{"formula": "NiAl", "sg": "Pm-3m", "case": "in hydrostatic tension", "xc": "GGA-PBEsol", "remark": "past the first instability in r2SCAN", "stress under hydrostatic tension at 10% mean linear strain [GPa]": 26.3, "stress under hydrostatic tension at 12% mean linear strain [GPa]": 27.6, "stress under hydrostatic tension at 14% mean linear strain [GPa]": 28.3, "stress under hydrostatic tension at 16% mean linear strain [GPa]": 28.4, "stress under hydrostatic tension at 18% mean linear strain [GPa]": 28.1, "stress under hydrostatic tension at 20% mean linear strain [GPa]": 27.4}
{"formula": "Al2O3", "sg": "R-3c", "case": "corundum-type structure, in hydrostatic tension", "xc": "GGA-PBEsol", "remark": "past the first instability in r2SCAN", "stress under hydrostatic tension at 10% mean linear strain [GPa]": 38.6, "stress under hydrostatic tension at 11% mean linear strain [GPa]": 39.4, "stress under hydrostatic tension at 12% mean linear strain [GPa]": 39.7, "stress under hydrostatic tension at 13% mean linear strain [GPa]": 39.3, "stress under hydrostatic tension at 14% mean linear strain [GPa]": 37.6}
{"formula": "LiTaO3", "sg": "R3c", "case": "LiNbO3-type structure, in hydrostatic tension", "xc": "GGA-PBEsol", "stress under hydrostatic tension at 8% mean linear strain [GPa]": 10.0}
{"formula": "LiNbO3", "sg": "R3c", "case": "LiNbO3-type structure, in hydrostatic tension", "xc": "r²SCAN", "stress under hydrostatic tension at 0.8% mean linear strain [GPa]": 2.53, "stress under hydrostatic tension at 2% mean linear strain [GPa]": 5.58, "stress under hydrostatic tension at 4% mean linear strain [GPa]": 8.78}
{"formula": "Si3N4", "sg": "P63/m", "case": "β-Si3N4-type structure, in hydrostatic tension", "xc": "RPBE", "stress under hydrostatic tension at 0.8% mean linear strain [GPa]": 5.16, "stress under hydrostatic tension at 2% mean linear strain [GPa]": 12.0, "stress under hydrostatic tension at 4% mean linear strain [GPa]": 21.1, "stress under hydrostatic tension at 6% mean linear strain [GPa]": 27.8, "stress under hydrostatic tension at 8% mean linear strain [GPa]": 32.6, "stress under hydrostatic tension at 10% mean linear strain [GPa]": 35.8}
{"formula": "Cu", "sg": "Fm-3m", "case": "under negative hydrostatic pressure", "xc": "GGA-PBEsol", "stress under hydrostatic tension at 12% mean linear strain [GPa]": 24.0, "stress under hydrostatic tension at 14% mean linear strain [GPa]": 24.2, "stress under hydrostatic tension at 16% mean linear strain [GPa]": 24.0, "stress under hydrostatic tension at 18% mean linear strain [GPa]": 23.5}